Calculated properties

Compound  Symmetry  Case  Theory  Remark  Result  experiment
Y3AlN  Pm-3m  -  r²SCAN  -  density 4.713 g cm⁻³; nearest-neighbor distance averaged over all atoms 2.582 Å; lattice parameter a 4.768 Å; average of the 2 shortest interatomic distances from the Y site 2.384 Å  -
In2LuAlSe5S  P1  -  GGA-PBEsol  doubtful  direction-averaged optical dielectric constant 10.42; zero-frequency electronic refractive index (directional average) 3.228  -
θ-alumina  C2/m  +2.4% uniaxial strain along [100]  r²SCAN  -  energy difference ΔE with respect to the unstrained lattice 3.449 meV per atom; uniaxial stress (tension positive) 5.205 GPa  -
CuAl2-type In2Cu  I4/mcm  +4.5% shear strain between [001] and [100]  MACE-MPA-0 (machine-learned potential)  -  lowest zone-centre optic mode frequency (negative when imaginary) 60.61 1/cm  -
iron chromium sulfide (FeCr2S4)  C2/m  -2.4% biaxial strain in the (001) plane, other dimensions held  r²SCAN  -  density of states within about 0.2 eV of the Fermi energy 0.523 states/eV per atom; energy difference ΔE with respect to the unstrained lattice 15.32 meV per atom; average in-plane stress (tensile positive) -8.093 GPa  -
Al3NP2  P63mc  -  r²SCAN  -  lattice parameter a 3.617 Å; cell length c 17.87 Å; density 2.574 g cm⁻³; nearest-neighbor distance averaged over all atoms 2.126 Å  -
Cs4AuHCl2  P2/m  +0.5% uniaxial strain along [010]  HSE06  -  lattice parameter a 8.628 Å; unit cell dimension b 4.993 Å; cell length c 8.622 Å; density 3.795 g cm⁻³; nearest-neighbor distance averaged over all atoms 3.484 Å; minimum first-shell coordination distance d_min of Au 3.580 Å  -
magnesium germanium arsenide (MgGeAs2)  I-42d  at 3 GPa  HSE06  without LO-TO splitting  top zone-centre optical mode 314 1/cm  -
Ba3SnO4  I4/mmm  -  GGA-PBEsol  -  cell volume per atom 19.3 A^3/atom  -
eta-Hf3N2  -  at 4.5 GPa  r²SCAN  -  lattice parameter a 3.189 Å; cell length c 23.16 Å; density 13.77 g cm⁻³; nearest-neighbor distance averaged over all atoms 2.255 Å; average distance from the Hf site to its first coordination shell 2.260 Å  Hf3N2 (ε, R-3m) at ambient pressure: a = 3.206, c = 23.26 Å (X-ray powder diffraction)
VC2  P6/mmm  on the lattice of VB2  HSE06  doubtful; without LO-TO splitting  top zone-centre optical mode 508 1/cm  -
TaAuCu  P-6m2  -  HSE06  -  bulk modulus K 193 GPa  -
SrCaLi2P2  P-3m1  -  GGA-PBEsol  -  static dielectric constant κ 27.3  -
NdOs2Al2B  P4/mmm  -  PET-OMat-S (machine-learned potential)  -  Voigt–Reuss–Hill shear modulus 97.25 GPa; Young's modulus (Voigt–Reuss–Hill average) 239.5 GPa; stiffness matrix element C11 371.9 GPa; stiffness matrix element C12 76.02 GPa; stiffness matrix element C13 53.46 GPa; stiffness matrix element C33 253.7 GPa  -
BaPdZn2Si  I4mm  -  PET-OMat-S (machine-learned potential)  without LO-TO splitting  top zone-centre optical mode 245 1/cm  -
Sr2Hf3S8  C2/m  at 6 GPa  HSE06  -  calculated band gap 2.40 eV  -